First-principles data

VLiNa4Cl8 in Cmmm by r²SCAN+U -> 300 K effective density of valence-band states NV 6.1e+20 per cm³, spacing between the uppermost valence band and the next one of like spin 0.00 eV, energy offset to the valence-band maximum of the other spin channel 0.82 eV
Rh6RuTi in P4/mmm by r²SCAN -> site-projected magnetic moment of Ti 0.10 Bohr magnetons, site-projected magnetic moment of Ru 1.04 Bohr magnetons
AgP4N7 in Pmn21 by r²SCAN+SOC -> r2SCAN gap with SOC 3.55 eV
LaTiSbO6 in Pna21 by HSE -> calculated band gap 4.35 eV